{"compound": "Fe2Ni3Al5 intermetallic", "space_group": "C2/m, No. 12", "system": "(010) surface plane, film 4.0 angstroms in thickness", "method": "GGA-PBE", "remark": "doubtful", "density of states N(E) averaged over approximately E_F ± 0.2 eV [states/eV per atom]": 1.331}
{"compound": "TaS2", "space_group": "R-3m", "system": "sheet, 1 layer", "method": "PBE+D3(BJ)", "density of states N(E) averaged over approximately E_F ± 0.2 eV [states/eV per atom]": 0.496}
{"compound": "titanium tantalum silicide (TiTaSi4)", "space_group": "Amm2, No. 38", "method": "GGA-PBE", "density of states N(E) averaged over approximately E_F ± 0.2 eV [states/eV per atom]": 0.457}
{"compound": "β-tin", "system": "(110) surface plane, film 8.2 angstroms in thickness", "method": "GGA-PBE", "density of states N(E) averaged over approximately E_F ± 0.2 eV [states/eV per atom]": 0.663}
{"compound": "NiCu2 intermetallic", "system": "(010) film, approximately 7 Å thick, with Ag on the outermost Cu sites", "method": "GGA-PBEsol", "remark": "doubtful", "density of states N(E) averaged over approximately E_F ± 0.2 eV [states/eV per atom]": 0.788}
{"compound": "RhPb2", "space_group": "I4/mcm", "system": "(101) surface, 4.4 Å film", "method": "GGA-PBEsol", "density of states N(E) averaged over approximately E_F ± 0.2 eV [states/eV per atom]": 0.811}
{"compound": "WGeSi", "space_group": "I4mm, No. 107", "system": "(100) surface plane, film 6.5 angstroms in thickness", "method": "LDA", "density of states N(E) averaged over approximately E_F ± 0.2 eV [states/eV per atom]": 0.737}
{"compound": "LaPdRuSn2 intermetallic", "space_group": "I-4m2, No. 119", "system": "(100) surface plane, film 6.7 angstroms in thickness", "method": "GGA-PBE", "density of states N(E) averaged over approximately E_F ± 0.2 eV [states/eV per atom]": 0.553}